When Nb8B4Sn2SeS [Imm2] is calculated with DFT (PBEsol), the energy of mixing from Nb4B2SnS and Nb4B2SnSe in the P-6m2 structure is 3.984 meV/atom.